Simulation summary

We ran hybrid DFT (HSE06) on N on Sn's site in Ca2Sn in Pnma and found that its transition level above valence band (+1/0) is 0.18 eV and its transition level below conduction band (+1/0) is 0.21 eV. We ran hybrid DFT (HSE06) on a vanadium-for-Zr substitution in monoclinic Zr<sub>3</sub>Sn<sub>2</sub>Se<sub>8</sub> in C2/m (Wyckoff position 4h (0, 0.26, 0.5)) (remark: further charges may be stable) and found that its transition level above valence band (-1/-2) is 0.53 eV and its transition level below conduction band (-1/-2) is 0.37 eV. When an Al-for-Sn substitution in KTP-type KSnO(PO<sub>4</sub>) (crystallographic site 4a located at 0.25, 0.75, 0.8) is calculated with r2SCAN with HSE06 band edges, the transition level above valence band (+1/0) is 0.73 eV. In the lab, GaAs (F-43m) shows a defect level above the valence band of 0.114 eV (for Mn, acceptor, photoluminescence). In the lab, GaAs (zincblende, F-43m) shows a defect level above the valence band of 0.11 eV (for Mn, acceptor, Ga site). When a Mn-for-Ga substitution in GaAs is calculated with r2SCAN with HSE06 band edges, the transition level above valence band (0/-1) is 0.24 eV and the transition level below conduction band (0/-1) is 1.11 eV. We ran r2SCAN with HSE06 band edges on W on Ta's site in Sr2RhTaO6 in I4/m and found that its transition level above valence band (+1/0) is 2.33 eV, its transition level below conduction band (+1/0) is 0.69 eV, its transition level above valence band (0/-1) is 2.70 eV and its transition level below conduction band (0/-1) is 0.32 eV. When a substitutional As dopant adjacent to a substitutional P dopant in diamond (C) is calculated with hybrid DFT (HSE06) (remark: As_C–P_C(-1) is lower with its parts further apart; As_C–P_C(-2) is lower with its parts further apart; at or just beyond a band edge in HSE06), the transition level above valence band (-1/-2) is 5.31 eV and the transition level below conduction band (-1/-2) is 0.00 eV. We ran DD-RSH-CAM on Ca on Ge's site in CaGe2O5 in Pbam (site 4h at 0.11 0.65 0.5) (remark: further charges may be stable) and found that its transition level above valence band (0/-1) is 2.54 eV. We ran r2SCAN with HSE06 band edges on a Gd-for-Ga substitution in tetragonal Ga<sub>2</sub>SiS in I-42d (remark: 4f levels left out) and found that its transition level above valence band (+1/0) is 0.55 eV, its transition level below conduction band (+1/0) is 1.57 eV and its transition level below conduction band (0/-1) is 0.19 eV.